Calculated properties

LAK on r2SCAN geometries run on a-GaZnO (Ga:Zn = 5:1), Ga atom (bonded to 5 O; 2.55 Å from the defect) at an O vacancy holding two H (charge +2; as one H on metal and a hydroxyl; the missing O was bonded to 3 Ga; nearest metals Ga at 1.8 Å, Ga at 1.8 Å, Ga at 2.5 Å, Ga at 3.3 Å and Ga at 3.4 Å) (remark: such values missed their lab check; a learned potential made the glass) finished: ⁷¹Ga quadrupole coupling C_Q (eQV_zz/h) = 9.1 MHz
LAK on r2SCAN geometries run on a-GaZnO (Ga:Zn = 1:1), Ga atom (bonded to 4 O; 2.52 Å from the defect) at an O vacancy holding two H (charge +2; as one H on metal and a hydroxyl; the missing O was bonded to 2 Ga and 1 Zn; nearest metals Ga at 1.9 Å, Ga at 1.9 Å, Ga at 3.5 Å, Zn at 3.8 Å and Ga at 3.8 Å) (remark: such values missed their lab check; a learned potential made the glass; includes a lasting rearrangement of the glass; the sign means little, as η is near 1) finished: ⁷¹Ga quadrupole coupling C_Q (eQV_zz/h) = -25.3 MHz
LAK on r2SCAN geometries run on amorphous Ga2O3, Ga atom (bonded to 4 O; 3.85 Å from the defect) at interstitial H (charge +1; as a hydroxyl; nearest metals Ga at 2.4 Å, Ga at 2.4 Å, Ga at 2.8 Å, Ga at 3.0 Å and Ga at 3.3 Å) (remark: such values missed their lab check; a learned potential made the glass) finished: ⁷¹Ga quadrupole coupling C_Q (eQV_zz/h) = -8.8 MHz